Simulation summary

RPBE predicts that Si_Ti–V_Ti defect complex in titanium monosilicide (Pnma) (remark: the same calculation in r2SCAN missed its lab check on diffusion in compounds; a lower path may exist) has a migration barrier counted from the lowest metastable state on its path (along a) of 3.10 eV.